{"formula": "TaPt8", "sg": "I4/mmm", "case": "(001) surface, 5.9 Å film", "xc": "r2SCAN+SOC", "average DOS within approximately ±0.2 eV of the Fermi level [states/eV per atom]": 0.938}
{"formula": "CdO", "case": "(101) slab, roughly 10 Å in thickness, outermost Cd sites occupied by Mg", "xc": "HLE17", "calculated direct band gap [eV]": 1.982}
{"formula": "BaPbCl4 (101)", "sg": "P4/mmm", "case": "4.1 Å thick", "xc": "hybrid DFT (HSE06)", "calculated direct band gap [eV]": 4.492}
{"formula": "Pb2SeO4F2 (001)", "sg": "C2/c", "case": "8.3 Å thick", "xc": "DFT-PBEsol", "ionization potential (IP) [eV]": 6.2}
{"formula": "škáchaite (CaCoC2O6)", "xc": "DFT (r2SCAN)", "calculated largest energy gap near the Fermi level [eV]": 1.600, "calculated energy gap between occupied and unoccupied states [eV]": 1.600}
{"formula": "Cd2Zn2S3Te", "sg": "R3m", "case": "I_Te center, 1 of 4 replaced", "xc": "hybrid DFT (HSE06)", "calculated largest energy gap near the Fermi level [eV]": 0.865, "calculated energy gap between occupied and unoccupied states [eV]": 0.000}
{"formula": "Ti2TaFe", "sg": "P4/mmm", "case": "(110) surface, 12.6 Å film", "xc": "DFT (r2SCAN)", "surface energy [J m-2]": 2.3}
{"formula": "In5Ga3Te4Se4", "sg": "Cm", "case": "freestanding sheet, 1-layer slab", "xc": "r2SCAN+D3(BJ)", "calculated direct band gap [eV]": 1.240}
{"formula": "IrRh2Co4 (100)", "sg": "C2/m", "case": "8.5 Å thick", "xc": "HSE12s", "remark": "doubtful: it includes the strain energy of another functional's geometry", "surface energy [J m-2]": 1.8}
{"formula": "YNi2CuGa4", "sg": "R-3m", "case": "(10-10) surface, 4.7 Å film", "xc": "DFT-PBEsol", "calculated band gap [eV]": 0.0}
{"formula": "Hf4PdCu", "sg": "P4/mmm", "xc": "PET-MAD-S 1.6 (machine-learned potential)", "E_f [eV/atom]": -0.3}
{"formula": "Rb2VCl3F (100)", "sg": "Immm", "case": "8.4 Å thick", "xc": "hybrid DFT (HSE06)", "remark": "not the ground state", "surface energy [J m-2]": 0.3}